DFT results

r²SCAN gives cubic Ag1 Co4 Se8 Zn1 in F-43m a cell volume per atom of 18.8 Å³/atom. r²SCAN gives monoclinic Cu4 Y3 Zn2 in C2/m an optical dielectric constant (real part, 633 nm) of -14 and an imaginary part of the relative permittivity at 633 nm of 8.3. r²SCAN gives orthorhombic Fe1 Ge3 La1 in Cmmm an average volume of lanthanum atoms by Bader partitioning of 22.0 Å^3, an average volume of iron atoms by Bader partitioning of 14.1 Å^3 and an average volume of germanium atoms by Bader partitioning of 21.7 Å^3. r²SCAN predicts that Hf6NiBi2 in P-62m has an imaginary part of the interband dielectric function at 3 eV of 13 and an imaginary part of the interband dielectric function at 5 eV of 11.